DFT results

We ran r2SCAN+rVV10 on an O atom (in C4H10AlO3; bonded to 2 O) of the adsorbed product of the step O-AlEt2* + O3 → O-AlEt(CH2CH2-OOOH)* (earlier: AlEt3 monomer binds at O-H and loses Et as C2H6) on (101) face of alpha-cristobalite SiO₂ carrying 4.9 hydroxyls per square nanometre as single silanols (surface coverage 0.61 nm⁻²) (remark: the product may have lower forms) and found that its shortest bond length O-O is 1.43 Å, its longest bond length O-O is 1.44 Å and its height above the adsorbate-free surface's top heavy atom is 1.8 Å.